Calculated properties

* body-centered cubic Ta, dilute limit of Lu doping: DFT (r2SCAN) solution energy of Lu on the Ta site 1.50 eV, solution energy of Lu on the Ta site at saturation 1.50 eV, misfit volume of substitutional lutetium on the tantalum sublattice 6.6 Å^3
* LiScW2O8 in C2/c: DFT (r2SCAN) V/N 11.3 Å^3/atom
* Zn2CdCa2Se5 in #119: DD-r2SCANH with spin-orbit coupling calculated VBM–CBM gap 2.84 eV
* Ag2HgSiTeS3 in Cm: r2SCAN+rVV10 E_form -0.32 eV/atom
* Sc4GeTe4 in #12, neutral vacant tellurium site, Te-rich growth conditions: DFT (r2SCAN) formation energy 2.97 eV
* Bi2Se3O10 in #15: hybrid DFT (HSE06) calculated VBM–CBM gap 4.98 eV
* CeMg2Si2-type Pd2BaAs2: DFT (r2SCAN) shear modulus 29 GPa, Young's modulus of elasticity 76 GPa
* Al3La2Si in #25: DFT (r2SCAN) V/N 24.4 Å^3/atom
* ZrHf3N in #8, (111) surface: DFT (r2SCAN) E_surf 2.13 J m-2
* AlTb16P15 in #229, (100) surface: DFT-PBEsol E_surf 0.87 J m-2
* ZnTi3O in #221: r2SCAN+rVV10 mass per unit volume 5.52 g cm⁻³, decomposition energy (negative if stable) 70 meV/atom, atomisation energy per atom 5.12 eV/atom, electronic DOS g(E_F) 0.42 per eV per atom
* Ga2Gd in #191: DFT (r2SCAN) shear modulus 63 GPa, Young's modulus of elasticity 150 GPa
* NdAsTe in Pnma, (210) surface: DFT (r2SCAN) E_surf 0.73 J m-2
* Hf5Sc5Si6 in #38: DFT (r2SCAN) V/N 18.6 Å^3/atom
* K3Au4 in Immm, (121) surface: DFT (r2SCAN) E_surf 0.31 J m-2
* HfZr2C3 in P-3m1, interstitial He: DFT (r2SCAN) E_b of one added He atom -4.27 eV, volume change on inserting one He atom 5.2 Å^3, net cell magnetic moment change ΔM for one added He atom 0.00 Bohr magnetons
* BaZnC2O6 in #146: hybrid DFT (HSE06) calculated minimum vertical gap between the valence and conduction bands 5.67 eV, calculated E_g (with SOC) 5.67 eV
* half-Heusler MgLiSb in #216: DFT (r2SCAN) shear modulus 29.5 GPa, Young's modulus of elasticity 70.8 GPa
* MgNa6Cl8 in #225: r2SCAN+rVV10 mass per unit volume 2.18 g cm⁻³, decomposition energy (negative if stable) -1 meV/atom, atomisation energy per atom 3.44 eV/atom
* Sr7Al12WO24Se2 in Cm: HSEsol E_form -2.96 eV/atom
* BaCuO4 in #2: r2SCAN+U shear modulus 17 GPa, Young's modulus of elasticity 46 GPa
* LuAsO4 in #141: DFT (r2SCAN) STH level depth 1.80 eV, STH binding energy 0.595 eV
* La4Ge3 in #220: DFT (r2SCAN) calculated VBM–CBM gap 0.00 eV
* RuCo3O8 in #71: r2SCAN, for its lowest face γ_s 1.05 J m-2, electron work function 6.81 eV